| Compound | Symmetry | Case | Functional | Result |
|---|---|---|---|---|
| orthorhombic WMo2Pt | Ama2 | - | PET-MAD-S 1.6 (machine-learned potential) | lowest optical phonon frequency at Γ (imaginary shown as negative) 76.23 1/cm |
| Cd3Hg3Se5Te | P3m1 | -1% biaxial strain in the (10-10) plane | r²SCAN | lowest optical phonon frequency at Γ (imaginary shown as negative) 14.64 1/cm |
| CaCo2SiSn | I4mm | - | HSE06 | lowest optical phonon frequency at Γ (imaginary shown as negative) 159.5 1/cm |
| trigonal Ru4S3OCl4 | P3m1 | - | rVV10 | lowest optical phonon frequency at Γ (imaginary shown as negative) 41.58 1/cm |
| tetragonal MgLa2Y | P4/mmm | - | HSE06 | lowest optical phonon frequency at Γ (imaginary shown as negative) -46.50 1/cm |
| trigonal Hf2TiS6 | P-3m1 | (0001) in-plane biaxial strain of +2% | HSE06+D3 | lowest optical phonon frequency at Γ (imaginary shown as negative) 15.21 1/cm |
| tetragonal CuIn5S4Se4 | P-42m | - | PET-OMat-S (machine-learned potential) | lowest optical phonon frequency at Γ (imaginary shown as negative) 42.67 1/cm; directionally averaged lattice thermal conductivity κL at 300 K 3.098 W/mK; basal-plane (⊥ c) lattice thermal conductivity at T = 300 K 3.266 W/mK; lattice thermal conductivity κL along c at 300 K 2.762 W/mK; κl,avg (300 K, no isotope scattering) 3.117 W/mK |
| trigonal BaZrP2O8 | P-3m1 | - | r²SCAN+D3(BJ) | lowest optical phonon frequency at Γ (imaginary shown as negative) -70.85 1/cm; average electronic part of the relative permittivity 2.941; direction-averaged n(0) 1.715; ne − no -0.002 |